First-principles data

compound, space group, case, theory, remark, result
reaction TiCpCl3* → TiCl3* + (Cp)* on Al-terminated γ-TiAl(110) precovered with 6.6 H per nm², -, surface cell area 1.37 nm², harmonic transition-state theory on RPBE//rev-vdW-DF2, "the layer rearranges into a lower form than its reference; counts from the reactant's rearranged layer; the top may be too high, as its layer is in a higher form than the reactant's; DFT didn't follow the whole path; may be too fast, as any rise to the separated fragments isn't counted", log10 of the forward rate constant in s⁻¹ at 200 °C -0.7; log10 of the forward rate constant in s⁻¹ at 300 °C 1.7; log10 of the forward rate constant in s⁻¹ at 400 °C 3.3
Au, Fm-3m, "aluminum on a gold site at a coherent twin boundary (CTB) on (111), with respect to the same site in the bulk", r2SCAN (VASP), not checked against measurements, relative energy of the site with local hexagonal stacking at a distance of 0.0 Å from the middle of the fault -0.016 eV; site energy at 2.4 Å from the fault center (cubic stacking) -0.008 eV; site energy at 4.8 Å from the fault center (cubic stacking) -0.004 eV
Mg-W co-doped wurtzite AlN with 12.5% Mg and 4.17% W on the cation sites, -, "no applied stress, one quasirandom Al40Mg6W2N48 supercell, single-domain homogeneous reversal by way of the h-BN-type structure", PBEsol, not checked against measurements, "switching barrier Eb 110.1 meV per formula unit; energy of the switched state relative to the initial state, with the dopant sites unchanged 3.0 meV per formula unit; c-axis spontaneous polarization, half the polarization change on switching 124.9 μC/cm2"
"GaN(10-10), with one F on each top Ga and one H on each top N", -, "etch step *Ga + *NH2 + HF(g) → *Ga-F + NH3(g) (HF turning NH2 into NH3; once the site has reacted with 1 HF), 0.99 nm² cell", HSE06-D3(BJ)//r2SCAN+rVV10, not checked against measurements; a better way to the gas may need less; includes a rearrangement after desorption, desorption energy E_des of the volatile product 0.71 eV
aqueous-phase scission of the silicon–oxygen bond in SiF3-OSiH3 (a molecular model for SiO2) by HF, -, "4 additional explicit water molecules, 1 M etchant, associative mechanism", ωB97M-V/SMD//B3LYP-D4, this method missed its lab check, "electronic energy ΔE of the prereaction complex referenced to the free reactants -29.1 kJ/mol; relative electronic energy of the first intermediate (adduct, separated reactants = 0) -77.0 kJ/mol; TS2 electronic energy referenced to the free reactants (Si-O bond-forming step) -54.2 kJ/mol; INT2 (adduct) electronic energy relative to infinitely separated reactants -77.2 kJ/mol; electronic energy of TS3 (H transfer) relative to the separated reactants -69.4 kJ/mol; electronic energy of INT3 (adduct) relative to the separated reactants -81.7 kJ/mol"
"elementary step SiH3Cl* → SiH3* + Cl* on RuSi(110) (CsCl structure, Ru/Si termination) precovered with 7.2 Cl nm⁻²", -, surface cell area 0.97 nm², RPBE//rev-vdW-DF2, "the saddle has no imaginary mode on a rigid slab; the surface itself rearranges; the layer rearranges into a higher form than its reference, and a lower one may exist", "Ea,rev (from separately adsorbed products) 0.71 eV; transition-state energy relative to the gas-phase reactant 1.54 eV; ΔETS relative to the clean surface (gas-phase reference for both) 1.46 eV"
GaSb, F-43m, "under (001)[110] shear, all other stress components relaxed", r2SCAN, -, strain energy at 21% shear strain 153.7 meV atom⁻¹; strain energy at 24.5% shear strain 201.2 meV atom⁻¹; strain energy at 28% shear strain 251.1 meV atom⁻¹; strain energy at 31.5% shear strain 301.8 meV atom⁻¹; strain energy at 35% shear strain 350.4 meV atom⁻¹
"dicobalt hexacarbonyl tert-butylacetylene adsorbed on Ge(100)-(2×1), with one OH and one H on each dimer, and every OH on the same side of the row", -, 0.78 intact molecules per nm², RPBE-D3//r2SCAN+rVV10, not checked against measurements, "E_slab+ads − E_slab − E_ads,free -0.73 eV"
a-In–Ga–Zn–O with cation ratio In:Ga:Zn = 10:1:1, -, "O atom (bonded to 1 In, 1 Ga and 1 Zn; to 2 In, 1 Ga and 1 Zn without the defect; 2.88 Å from the defect) at an O vacancy holding two H (charge 0; as two H on metals; the missing O was bonded to 2 Ga and 1 Zn; nearest metals Ga at 1.6 Å, Ga at 2.1 Å, Zn at 2.1 Å, Ga at 3.2 Å and In at 3.5 Å)", LAK on r2SCAN geometries, such values missed their lab check; a learned potential made the glass; includes a lasting rearrangement of the glass, ¹⁷O quadrupole coupling C_Q (eQV_zz/h) 5.29 MHz
amorphous Al2O3, -, one triplet O2 molecule, PBE0-D3(BJ) on r2SCAN+rVV10 geometries, not checked against measurements; a learned potential made the glass; the search can miss sites where the gas takes an electron or reacts, "solution energy E_sol at the lowest-energy site (gas-phase reference, negative = bound, median over 5 simulation cells) 0.72 eV"
interstitial O near the interface of amorphous Al2O3 on monolayer MoS2, -, "0.4 Å into the monolayer MoS2 from interface 1, bonded to 1 S at charge 0, bonded to 2 Al + 1 H at charge -2", r2SCAN+rVV10, one site in one model; one charge is only metastable; includes a wider rearrangement of the stack; the defect moves or rebonds away from this site; not converged with the cell's size; its depth differs with its charge; the same calculation in HSE06 missed its lab check, defect level (0/-1) above the valence band edge of monolayer MoS2 2.57 eV; defect level (0/-2) above the valence band edge of monolayer MoS2 1.87 eV
"Mg5 supported on trimethylsilylated α-cristobalite SiO2(101) with OSiMe3 and OH surface densities of 2.4 and 2.4 nm⁻², respectively", -, most stable 3D or vertical isomer, r2SCAN+rVV10, may include a change of the surface itself; an atom lies within the surface, shortest Mg-Mg distance in the cluster 2.98 Å; nearest-neighbour distance to surface O 2.16 Å; Bader net charge on the supported cluster (positive = electron-deficient) 0.39 e; net spin magnetization of the cluster by Hirshfeld partitioning 0.1 μB; adhesion energy from a single-point free-cluster reference at the supported geometry (positive if bound) 0.76 eV
hexagonal La2O3, -, "Sb substituting for La (Sb_La), charge -1, spin 1/2, about Cs symmetry, nucleus: La with 7 O at 2.36 to 2.79 Å, 3.48 Å from the atom with the most spin, mean of 2 alike", PBEsol on HSE06 geometries, this charge is never the stable one; the isotropic part lacks core polarization, isotropic part of the ¹³⁹La hyperfine tensor 10.4 MHz; b(¹³⁹La) (A∥ = a_iso + 2b) 4.56 MHz
"W(110) surface, bare before 14.2 O per nm² were added", -, "one impact of a neutral 15 eV Ar atom, incident along the normal, on a line that passes 1.43 Å from O 1.2 Å above the top and 1.75 Å from O 1.2 Å above the top, slab at 0 K, at the moment of the greatest force on the projectile", PBEsol on r2SCAN geometries, "not checked against measurements; one trajectory, not a mean", potential energy V (zero for the slab at rest with the projectile far away) 10.81 eV
bare Si(100) p(2x2) slab with tilted dimers, -, "one impact of a neutral 50 eV Kr atom, at normal incidence, lateral offsets 1.79 Å from Si at the top and 0.84 Å from Si 1.4 Å down from the top, surface at 0 K, at F_max on the projectile", RPBE on r2SCAN geometries, "not checked against measurements; one trajectory, not a mean", potential energy V (zero for the slab at rest with the projectile far away) 13.17 eV
beta-Ga2O3, C2/m, "Sn–Ca defect pair (Sn_Ga–Ca_Ga), charge +1, spin 1/2, on the Ga site with 6 O at a mean 2.00 Å and the Ga site with 6 O at a mean 2.00 Å, about C1 symmetry, nucleus: Ca with 6 O at 2.12 to 2.32 Å, part of the defect, 2.3 Å from the atom with the most spin", DD-PBE0 on HSE06 geometries, -, ⁴³Ca quadrupolar coupling constant CQ -4.16 MHz; atomic spin population (Voronoi partitioning) -0.001 electrons